The neutral argon interstitial in Zr3S (space group P1) (periodic cell with 32 atoms) was studied in r2SCAN+D3(BJ)-ATM, where its DOS within ~0.4 eV of EF equals 0.706 states/eV per atom.
Hf2Ta3VC6 (space group C2/m) was studied in LDA, where its DOS within ~0.4 eV of EF equals 0.327 states/eV per atom.
Tungsten at the chromium position in CrFeIr2 (space group Pmm2) (1 out of 8) was studied in r2SCAN+rVV10, where its DOS within ~0.4 eV of EF equals 1.068 states/eV per atom, its DOS spin polarization near EF equals 17.05 %, its total spin magnetic moment of the cell equals 41.08 Bohr magnetons and its largest local magnetic moment (spin contribution) equals 3.136 Bohr magnetons.
TaSn3SSe7 (space group Pm) was studied in MN15-L, where its DOS within ~0.4 eV of EF equals 0.179 states/eV per atom.